First-principles data

Formula; Functional; Remark; Activation barrier from the adsorbed reactant [eV]
*SiClOH → *OH + *SiCl on the Si-terminated (110) facet of Mo3Si; r²SCAN+rVV10//rev-vdW-DF2; the same calculation in rev-vdW-DF2 missed its lab check; 0.46